Calculated properties

| compound | space group | functional | result |
|---|---|---|---|
| AgCrTiS$_{4}$ | P2/m, #10 | r2SCAN shifted to the HSE06 gap | long-wavelength limit of the optical refractive index n$_{∞}$ 3.54; high-frequency dielectric constant 12.6; real refractive index (589 nm) 3.34; static electronic birefringence 0.474; birefringence value (Δn) at λ = 589 nm 0.630; optical absorption edge at 1 μm⁻¹ (direct transitions only) 0.73 eV |
| Cm2O2Se | P-3m1 | r2SCAN shifted to the HSE06 gap | long-wavelength limit of the optical refractive index n$_{∞}$ 2.39; high-frequency dielectric constant 5.71; real refractive index (589 nm) 2.49; static electronic birefringence 0.048; birefringence value (Δn) at λ = 589 nm 0.055; Abbe value 18 |
| MnFe$_{3}$V$_{2}$(PO$_{4}$)$_{6}$ | P1, #1 | r2SCAN+U shifted to the HSE06 gap | long-wavelength limit of the optical refractive index n$_{∞}$ 1.81; high-frequency dielectric constant 3.28; real refractive index (589 nm) 1.86; static electronic birefringence 0.078; birefringence value (Δn) at λ = 589 nm 0.091; Abbe value 22 |
| CsAsF6 | R-3 | r2SCAN shifted to the HSE06 gap | long-wavelength limit of the optical refractive index n$_{∞}$ 1.43; high-frequency dielectric constant 2.03; real refractive index (589 nm) 1.43; static electronic birefringence 0.005; birefringence value (Δn) at λ = 589 nm 0.005; Abbe value 100 |
| ZnIrSbO6 | P42nm | r2SCAN shifted to the HSE06 gap | long-wavelength limit of the optical refractive index n$_{∞}$ 2.57; high-frequency dielectric constant 6.60; real refractive index (589 nm) 3.62; static electronic birefringence 0.110; birefringence value (Δn) at λ = 589 nm 0.017; optical absorption edge at 1 μm⁻¹ (direct transitions only) 1.90 eV |
| gadolinium oxybromide (GdOBr) | P4/nmm, #129 | r2SCAN+rVV10 shifted to the HSE06 gap | long-wavelength limit of the optical refractive index n$_{∞}$ 2.00; high-frequency dielectric constant 3.99; real refractive index (589 nm) 2.03; static electronic birefringence 0.080; birefringence value (Δn) at λ = 589 nm 0.084; Abbe value 41 |
| NaCuMnTe$_{2}$ | P3m1, #156 | r2SCAN+rVV10 shifted to the HSE06 gap | long-wavelength limit of the optical refractive index n$_{∞}$ 2.64; high-frequency dielectric constant 6.97; real refractive index (589 nm) 3.08; static electronic birefringence 0.067; birefringence value (Δn) at λ = 589 nm 0.246; optical absorption edge at 1 μm⁻¹ (direct transitions only) 2.08 eV |
| C8H11FeO5 | P21/m | r2SCAN+rVV10 shifted to the HSE06 gap | long-wavelength limit of the optical refractive index n$_{∞}$ 1.67; high-frequency dielectric constant 2.78; real refractive index (589 nm) 1.70; static electronic birefringence 0.128; birefringence value (Δn) at λ = 589 nm 0.150; Abbe value 30 |
| Sr2Pd(OH)8 | P21/c | r2SCAN shifted to the HSE06 gap | long-wavelength limit of the optical refractive index n$_{∞}$ 1.82; high-frequency dielectric constant 3.30; real refractive index (589 nm) 1.86; static electronic birefringence 0.019; birefringence value (Δn) at λ = 589 nm 0.021; Abbe value 25 |
| K4U3O8(AsO4)2 | P21/c | r2SCAN shifted to the HSE06 gap + SOC | long-wavelength limit of the optical refractive index n$_{∞}$ 1.79; high-frequency dielectric constant 3.20; real refractive index (589 nm) 1.83; static electronic birefringence 0.050; birefringence value (Δn) at λ = 589 nm 0.033; Abbe value 25 |
| CoTe$_{2}$O$_{5}$ | Pnma, #62 | r2SCAN+U shifted to the HSE06 gap | long-wavelength limit of the optical refractive index n$_{∞}$ 2.11; high-frequency dielectric constant 4.44; real refractive index (589 nm) 2.18; static electronic birefringence 0.123; birefringence value (Δn) at λ = 589 nm 0.144; Abbe value 20 |
| V5O12 | C2 | r2SCAN+U shifted to the HSE06 gap | long-wavelength limit of the optical refractive index n$_{∞}$ 2.50; high-frequency dielectric constant 6.24; real refractive index (589 nm) 3.26; static electronic birefringence 0.141; birefringence value (Δn) at λ = 589 nm 1.489; optical absorption edge at 1 μm⁻¹ (direct transitions only) 2.03 eV |
| TlH$_{2}$Cl$_{3}$ | C2/c, #15 | r2SCAN shifted to the HSE06 gap | long-wavelength limit of the optical refractive index n$_{∞}$ 1.81; high-frequency dielectric constant 3.26; real refractive index (589 nm) 1.85; static electronic birefringence 0.116; birefringence value (Δn) at λ = 589 nm 0.121; Abbe value 30 |
| Rb$_{3}$Tl$_{3}$CoBr$_{8}$ | R$\bar{3}$m, #166 | r2SCAN+U+rVV10 shifted to the HSE06 gap | long-wavelength limit of the optical refractive index n$_{∞}$ 1.81; high-frequency dielectric constant 3.29; real refractive index (589 nm) 1.86; static electronic birefringence 0.033; birefringence value (Δn) at λ = 589 nm 0.041; Abbe value 23 |
| Bi$_{4}$Al$_{7}$CrO$_{18}$ | P2, #3 | r2SCAN+U shifted to the HSE06 gap | long-wavelength limit of the optical refractive index n$_{∞}$ 1.97; high-frequency dielectric constant 3.87; real refractive index (589 nm) 2.01; static electronic birefringence 0.027; birefringence value (Δn) at λ = 589 nm 0.027; Abbe value 33 |
| FeHfF$_{6}$ | Immm, #71 | r2SCAN+U shifted to the HSE06 gap | long-wavelength limit of the optical refractive index n$_{∞}$ 1.44; high-frequency dielectric constant 2.08; real refractive index (589 nm) 1.45; static electronic birefringence 0.009; birefringence value (Δn) at λ = 589 nm 0.010; Abbe value 62 |